Calculated properties

Task: estimate the r2SCAN+rVV10 with HSE06 band edges result for a film of P63/mmc Sc2O2S (0001) on P-3m1 Mg3Nb6O11 (0001).
Answer: valence offset (film less substrate) -2.60 eV and conduction offset (film less substrate) -0.539 eV

Q: What does r2SCAN+rVV10 with HSE06 band edges give for a film of Pnma ThS2 (011) on Pm-3m BaSnO3 (110), fit 2?
A: The valence offset (film less substrate) is 1.91 eV and the conduction offset (film less substrate) is 0.969 eV.